[r2SCAN+rVV10] one Nb atom on free-standing monolayer 1H-MoSe2 with two Se vacancies, one in each face and as close as they can be, where it lands, in a periodic sheet of 79 atoms: highest filled level relative to the vacuum (on the atom's side) = -4.82 eV, lowest empty level relative to the vacuum (on the atom's side) = -4.24 eV
[HSE06+rVV10 on r2SCAN+rVV10 geometries] one Ru atom on free-standing pristine monolayer h-BN, at 4% biaxial tension, where it lands, in a periodic sheet of 72 atoms: highest filled level relative to the vacuum (on the atom's side) = -4.99 eV, lowest empty level relative to the vacuum (on the atom's side) = -2.52 eV
[HSE06+rVV10 on r2SCAN+rVV10 geometries] free-standing monolayer 1H-WS2 with two neighbouring empty S columns, periodic sheet model, 77 atoms per supercell: highest filled level relative to the vacuum = -6.12 eV, lowest empty level relative to the vacuum = -4.89 eV
[HSE06+rVV10 on r2SCAN+rVV10 geometries] free-standing monolayer h-BN with a four-atom hole (one N and its three neighbours) whose 6 rim atoms each carry one H, plus one adsorbed Sn atom, adsorption configuration, supercell of 74 atoms excluding the adatom: highest filled level relative to the vacuum (on the atom's side) = -4.38 eV, lowest empty level relative to the vacuum (on the atom's side) = -2.30 eV
[r2SCAN+rVV10] single Re adatom on a free-standing pristine 1T-PtSe₂ monolayer, adsorption configuration, supercell of 48 atoms excluding the adatom: highest filled level relative to the vacuum (on the atom's side) = -5.22 eV, lowest empty level relative to the vacuum (on the atom's side) = -4.80 eV
[r2SCAN+rVV10] one Ga atom on free-standing monolayer 1H-MoS2 with a vacancy of one Mo and three of its S neighbours (cut from the upper face), where it lands from above, in a periodic sheet of 77 atoms: highest filled level relative to the vacuum (on the atom's side) = -5.43 eV, lowest empty level relative to the vacuum (on the atom's side) = -4.95 eV
[r2SCAN+rVV10] single Ni atom on unsupported 1H-phase MoS₂ monolayer with one Mo atom removed, adsorption configuration, supercell of 80 atoms excluding the adatom: highest filled level relative to the vacuum (on the atom's side) = -5.73 eV, lowest empty level relative to the vacuum (on the atom's side) = -5.14 eV
[HSE06+rVV10 on r2SCAN+rVV10 geometries] free-standing defect-free H-phase WSe₂ monolayer with one W adatom, at 2% biaxial tensile strain, adsorption configuration, supercell of 81 atoms excluding the adatom: highest filled level relative to the vacuum (on the atom's side) = -4.71 eV, lowest empty level relative to the vacuum (on the atom's side) = -4.01 eV
[r2SCAN+rVV10] single Na atom on freestanding pristine monolayer MoSe₂ in the 1H phase, adsorption configuration, supercell of 81 atoms excluding the adatom (remark: the spin state depends on the k-mesh): highest filled level relative to the vacuum (on the atom's side) = -3.39 eV, lowest empty level relative to the vacuum (on the atom's side) = -3.30 eV
[r2SCAN+rVV10] lone copper adatom on suspended monolayer 1H-WSe₂ with one W vacancy and its entire first Se coordination shell of six atoms also vacant, adsorption configuration, supercell of 74 atoms excluding the adatom: highest filled level relative to the vacuum (on the atom's side) = -5.23 eV, lowest empty level relative to the vacuum (on the atom's side) = -5.03 eV
[HSE06+rVV10 on r2SCAN+rVV10 geometries] one Ag atom on free-standing monolayer 1H-WSe2 with a vacancy of one W and three of its Se neighbours (cut from the upper face), where it lands from above, in a periodic sheet of 77 atoms: highest filled level relative to the vacuum (on the atom's side) = -5.14 eV, lowest empty level relative to the vacuum (on the atom's side) = -4.41 eV
[r2SCAN+rVV10] free-standing monolayer 1T-HfS2 with one S vacancy in the upper face, periodic sheet model, 47 atoms per supercell: highest filled level relative to the vacuum (upper face) = -5.13 eV, lowest empty level relative to the vacuum (upper face) = -4.97 eV
[HSE06+rVV10 on r2SCAN+rVV10 geometries] isolated Cs atom on suspended single-layer h-BN containing a hexavacancy whose 6 edge atoms are each passivated by one H, adsorption configuration, supercell of 72 atoms excluding the adatom: highest filled level relative to the vacuum (on the atom's side) = -2.32 eV, lowest empty level relative to the vacuum (on the atom's side) = -1.74 eV
[r2SCAN+rVV10] isolated K atom on substrate-free 1T-PtSe₂ single layer with a cross-layer Se vacancy pair on nearest-neighbour top and bottom sites, adsorption configuration, supercell of 46 atoms excluding the adatom: highest filled level relative to the vacuum (on the atom's side) = -4.46 eV, lowest empty level relative to the vacuum (on the atom's side) = -3.96 eV
[HSE06+rVV10 on r2SCAN+rVV10 geometries] one Ca atom on free-standing monolayer 1H-WS2 with two S vacancies, one in each face and as close as they can be, where it lands, in a periodic sheet of 79 atoms: highest filled level relative to the vacuum (on the atom's side) = -4.67 eV, lowest empty level relative to the vacuum (on the atom's side) = -3.37 eV
[HSE06+rVV10 on r2SCAN+rVV10 geometries] single Mo atom on unsupported 1H-phase WS₂ monolayer with one W atom removed, adsorption configuration, supercell of 80 atoms excluding the adatom: highest filled level relative to the vacuum (on the atom's side) = -6.20 eV, lowest empty level relative to the vacuum (on the atom's side) = -3.87 eV
[r2SCAN+rVV10] one Fe atom on free-standing monolayer 1T-SnS2 with one S vacancy in the upper face, where it lands from above, in a periodic sheet of 47 atoms: highest filled level relative to the vacuum (on the atom's side) = -5.81 eV, lowest empty level relative to the vacuum (on the atom's side) = -5.32 eV
[r2SCAN+rVV10] one Ca atom on free-standing pristine monolayer 1H-MoTe2, where it lands, in a periodic sheet of 63 atoms: highest filled level relative to the vacuum (on the atom's side) = -3.65 eV, lowest empty level relative to the vacuum (on the atom's side) = -3.40 eV
[r2SCAN+rVV10] one Co atom on free-standing pristine monolayer 1H-MoSe2, where it lands, in a periodic sheet of 81 atoms: highest filled level relative to the vacuum (on the atom's side) = -4.62 eV, lowest empty level relative to the vacuum (on the atom's side) = -3.98 eV
[r2SCAN+rVV10] isolated Pb atom on substrate-free 1T-ZrS₂ single layer with a cross-layer S vacancy pair on nearest-neighbour top and bottom sites, adsorption configuration, supercell of 46 atoms excluding the adatom (remark: the spin state depends on the k-mesh): highest filled level relative to the vacuum (on the atom's side) = -4.94 eV, lowest empty level relative to the vacuum (on the atom's side) = -4.82 eV
[HSE06+rVV10 on r2SCAN+rVV10 geometries] free-standing monolayer h-BN with a four-atom hole (one N and its three neighbours) whose 6 rim atoms each carry one H, plus one adsorbed Au atom, adsorption configuration, supercell of 74 atoms excluding the adatom: highest filled level relative to the vacuum (on the atom's side) = -5.64 eV, lowest empty level relative to the vacuum (on the atom's side) = -3.82 eV
[HSE06+rVV10 on r2SCAN+rVV10 geometries] single Ga adatom on a free-standing pristine 1T-PtS₂ monolayer, adsorption configuration, supercell of 48 atoms excluding the adatom (remark: the spin state depends on the k-mesh): highest filled level relative to the vacuum (on the atom's side) = -4.78 eV, lowest empty level relative to the vacuum (on the atom's side) = -4.21 eV
[r2SCAN+rVV10] single Al adatom on a free-standing pristine 1T-PtSe₂ monolayer, adsorption configuration, supercell of 48 atoms excluding the adatom (remark: the spin state depends on the k-mesh): highest filled level relative to the vacuum (on the atom's side) = -4.64 eV, lowest empty level relative to the vacuum (on the atom's side) = -4.46 eV
[r2SCAN+rVV10] one Hf atom on free-standing pristine monolayer 1T-HfSe2, where it lands, in a periodic sheet of 48 atoms: highest filled level relative to the vacuum (on the atom's side) = -4.90 eV, lowest empty level relative to the vacuum (on the atom's side) = -4.53 eV
[HSE06+rVV10 on r2SCAN+rVV10 geometries] Sb adatom on a free-standing 1H-MoTe₂ monolayer with a V_Te2 column vacancy (top and bottom Te of the same column missing), adsorption configuration, supercell of 61 atoms excluding the adatom: highest filled level relative to the vacuum (on the atom's side) = -5.22 eV, lowest empty level relative to the vacuum (on the atom's side) = -4.75 eV
[HSE06+rVV10 on r2SCAN+rVV10 geometries] single In atom on unsupported 1H-phase MoTe₂ monolayer with one Mo atom removed, adsorption configuration, supercell of 62 atoms excluding the adatom: highest filled level relative to the vacuum (on the atom's side) = -4.90 eV, lowest empty level relative to the vacuum (on the atom's side) = -4.24 eV
[HSE06+rVV10 on r2SCAN+rVV10 geometries] one Ru adatom on free-standing monolayer 1H-MoS₂ with three vacant S columns around one ring, adsorption configuration, supercell of 75 atoms excluding the adatom: highest filled level relative to the vacuum (on the atom's side) = -6.00 eV, lowest empty level relative to the vacuum (on the atom's side) = -5.00 eV
[r2SCAN+rVV10] single Re atom on freestanding pristine monolayer MoSe₂ in the 1H phase, adsorption configuration, supercell of 81 atoms excluding the adatom: highest filled level relative to the vacuum (on the atom's side) = -4.91 eV, lowest empty level relative to the vacuum (on the atom's side) = -4.20 eV
[r2SCAN+rVV10] one Li atom on free-standing monolayer h-BN with a four-atom hole (one N and its three neighbours), where it lands, in a periodic sheet of 68 atoms: highest filled level relative to the vacuum (on the atom's side) = -6.07 eV, lowest empty level relative to the vacuum (on the atom's side) = -5.10 eV
[HSE06+rVV10 on r2SCAN+rVV10 geometries] isolated Zn atom on substrate-free 1T-PtSe₂ single layer with a cross-layer Se vacancy pair on nearest-neighbour top and bottom sites, adsorption configuration, supercell of 46 atoms excluding the adatom: highest filled level relative to the vacuum (on the atom's side) = -5.48 eV, lowest empty level relative to the vacuum (on the atom's side) = -4.81 eV
[HSE06+rVV10 on r2SCAN+rVV10 geometries] single Al atom on freestanding pristine monolayer MoSe₂ in the 1H phase, adsorption configuration, supercell of 81 atoms excluding the adatom (remark: the spin state depends on the k-mesh): highest filled level relative to the vacuum (on the atom's side) = -4.12 eV, lowest empty level relative to the vacuum (on the atom's side) = -3.75 eV
[HSE06+rVV10 on r2SCAN+rVV10 geometries] one Zn atom on free-standing monolayer 1T-ZrS2 with one S vacancy in the upper face, where it lands from above, in a periodic sheet of 47 atoms (remark: the spin state depends on the k-mesh): highest filled level relative to the vacuum (on the atom's side) = -5.09 eV, lowest empty level relative to the vacuum (on the atom's side) = -4.82 eV